Calculated properties

We ran PBEsol on HSE06 geometries on an As vacancy (charge +1; 4.8 Å into the In0.5Ga0.5As from the interface; nearest its centre are In at 2.1 Å, In at 2.2 Å and Ga at 3.0 Å) in a stack of Al2O3 on cation-terminated In0.5Ga0.5As(001) (remark: atoms' shifts narrowly missed their lab check; one small model of the interface; the alloy is an ordered stand-in) and found that its mean initial-state As 3d core-electron binding energy shift (ΔCEBE) induced by the defect on 2 atoms lying 4.0 Å from its centre, the lower in value of 2 classes at that radius is 0.34 eV, its initial-state As 3d core-level shift (CLS) in binding energy due to the defect for a single atom at 4.0 Å from its centre (higher in value of 2 inequivalent sites there) is 0.40 eV, its initial-state As 3d core-level shift (CLS) in binding energy due to the defect for a single atom at 4.1 Å from its centre (lower in value of 2 inequivalent sites there) is 0.17 eV, its initial-state As 3d core-level shift (CLS) in binding energy due to the defect for a single atom at 4.1 Å from its centre (higher in value of 2 inequivalent sites there) is 0.26 eV, its defect-induced initial-state Ga 2p CLS of a single atom at 4.2 Å from the centre of the defect is 0.19 eV and its defect-induced initial-state As 3d binding-energy shift averaged over 2 atoms 4.3 Å from the defect center is 0.23 eV.